First-principles data

According to GGA-PBE, the orthorhombic Ni₂GaAs (1 0 0) surface (Pmn2₁, orthorhombic) (3.5 Å thick film) has a mean nearest-neighbor separation of 2.354 angstrom, a slab thickness between the outermost nuclei of 2.604 angstrom and a minimum nearest-neighbour distance of 2.335 angstrom.

At the HSE06@PBE level, HfWN2O2 (Pc) shows a theoretical VBM–CBM gap of 2.00 eV.

According to HSE06@PBE, a 2D sheet of monoclinic PbSnI₄ (P2/m, monoclinic) (3-layer slab) has a theoretical minimum vertical band gap of 2.647 eV.

According to r²SCAN, Ge2SSe (P21/m) (remark: doubtful: it includes the strain energy of another functional's geometry) has a formation energy of -0.21 eV per atom.